With optB88-vdW, we obtain for ordered SnSe₁.₂₅S₀.₇₅ in P3m1, trigonal a reciprocal of the direction-averaged inverse hole effective mass of 0.769 m₀.
With PBEsol+D3, we obtain for In₃Al₃P₂As₄ in Cm, monoclinic ((010)-plane biaxial strain: +0.8%) a reciprocal of the direction-averaged inverse hole effective mass of 0.165 m₀.
Calculations on Na₂MgSe₂ in Ibam, orthorhombic with DFT (LDA) yield a reciprocal of the direction-averaged inverse hole effective mass of 0.497 m₀.
Calculations on YAlN2 in R-3m with mBJ yield a reciprocal of the direction-averaged inverse hole effective mass of 0.540 m₀.
With DFT (r2SCAN), we obtain for Li₂CuF₄ in P2₁/c, monoclinic (remark: doubtful) a reciprocal of the direction-averaged inverse hole effective mass of 5.554 m₀.
With DFT-PBEsol, we obtain for ordered Mg₀.₅Zn₀.₅O in Cm, monoclinic ((010)-plane biaxial strain: +1%) (remark: doubtful) a reciprocal of the direction-averaged inverse hole effective mass of 0.877 m₀.
Calculations on silver hydrogen difluoride in R3̄m, rhombohedral with RPBE (remark: doubtful) yield a reciprocal of the direction-averaged inverse hole effective mass of 5.138 m₀.
Calculations on ordered CdSe₀.₅S₀.₅ in P4̄m2, tetragonal with PBE+D3(BJ) yield a reciprocal of the direction-averaged inverse hole effective mass of 0.219 m₀.
Calculations on SrAl2HfO6 in R32 with DFT-PBEsol (remark: doubtful) yield a reciprocal of the direction-averaged inverse hole effective mass of 1.028 m₀.
Calculations on Pb₃Zr₂O₇ in I4/mmm, tetragonal with DFT-PBEsol yield a reciprocal of the direction-averaged inverse hole effective mass of 0.526 m₀.
Calculations on CaCdSSe in Pmm2, orthorhombic with PW91 (remark: doubtful) yield a reciprocal of the direction-averaged inverse hole effective mass of 2.188 m₀.
With DFT-PBEsol, we obtain for Mg2Cd4Se3Te3 in P3m1 (on the lattice of Mg2Zn4Se3Te3) a reciprocal of the direction-averaged inverse hole effective mass of 0.273 m₀.
Calculations on ordered Hf₀.₅Zr₀.₅O₂ in Pmmn, orthorhombic with DFT-PBEsol (remark: doubtful) yield a reciprocal of the direction-averaged inverse hole effective mass of 1.680 m₀.
With DFT-PBEsol, we obtain for PbCdSSe in R3m, rhombohedral a reciprocal of the direction-averaged inverse hole effective mass of 0.445 m₀.
With WC, we obtain for barium titanium oxide in C222₁, orthorhombic (+0.5% uniaxial deformation along [001]) a reciprocal of the direction-averaged inverse hole effective mass of 1.797 m₀.
Calculations on γ-bismuth tin oxide (-1% uniaxial deformation along [001]) with DFT-PBE (remark: doubtful) yield a reciprocal of the direction-averaged inverse hole effective mass of 3.191 m₀.